When Ta4Os2NiPdSn4 [I-4] is calculated with HSE06, the calculated minimum direct band gap is 1.270 eV and the harmonic mean of the directional hole effective masses is 0.758 m₀.
We ran HSE06+D3(BJ) on C₆H₂₂F₄N₂Sn [P1̄] and found that its calculated minimum direct band gap is 6.540 eV.